Calculated properties

r2SCAN gives Zn₃Au₄Ni [P4/mmm, #123] an imaginary part of the interband dielectric function at 0.5 eV of 99, an imaginary part of the interband dielectric function at 0.75 eV of 44, an imaginary part of the interband dielectric function at 1 eV of 28, an imaginary part of the interband dielectric function at 1.25 eV of 23, an imaginary part of the interband dielectric function at 1.5 eV of 20 and an imaginary part of the interband dielectric function at 2 eV of 13.
r2SCAN gives Ca2YAl [P4mm] an imaginary part of the interband dielectric function at 0.5 eV of 74, an imaginary part of the interband dielectric function at 0.75 eV of 48, an imaginary part of the interband dielectric function at 1 eV of 45, an imaginary part of the interband dielectric function at 1.25 eV of 25, an imaginary part of the interband dielectric function at 1.5 eV of 18 and an imaginary part of the interband dielectric function at 2 eV of 11.
r2SCAN gives MgPd6Au5 [Cmmm] an imaginary part of the interband dielectric function at 0.5 eV of 31, an imaginary part of the interband dielectric function at 0.75 eV of 26, an imaginary part of the interband dielectric function at 1 eV of 30, an imaginary part of the interband dielectric function at 1.25 eV of 31, an imaginary part of the interband dielectric function at 1.5 eV of 29 and an imaginary part of the interband dielectric function at 2 eV of 17.
r2SCAN gives SnNi₁₂Ti₃ [P4/mmm, #123] an imaginary part of the interband dielectric function at 3 eV of 19 and an imaginary part of the interband dielectric function at 5 eV of 6.9.